cesium titanium telluride (CsTiTe2) (C2/c), neutral cesium self-interstitial (Cs(i)), 32 atoms per supercell by hybrid DFT (HSE06) (remark: doubtful) => calculated maximum gap around the Fermi energy 1.056 eV, calculated gap between the highest occupied and lowest unoccupied levels 1.056 eV
Sn2GeSiO8 (P2/m), neutral silicon on the tin site (Si(Sn)), 48-site supercell, all Δμ = 0 relative to the elemental phases by SOGGA11 (remark: doubtful: it includes the strain energy of another functional's geometry) => E_form -2.4 eV